Simulation summary

crystal, space group, method, result
Cl2Cs2H4K3Na, "C2, #5", HSE, calculated VBM–CBM gap 3.4 eV
In2IrRh, "Fm-3m, #225", BEEF-vdW, "near-Fermi-level density of states (DOS, window half-width ≈ 0.2 eV) 0.607 states/eV per atom; average Fermi velocity 3.904 10⁵ m/s"
NaO2PPtS2, "Ima2, #46", r²SCAN, highest phonon frequency at q = 0 for the cell used in the calculation 1043 cm⁻¹
BaPtSnZn2, "I4mm, #107", r²SCAN, crystal density 8.311 g/cm3; average nearest-neighbor distance ⟨dNN⟩ 2.788 Å; unit-cell parameter a 4.672 Å; lattice parameter c 10.65 Å; mean distance between the tin site and the 5 closest atoms 2.759 Å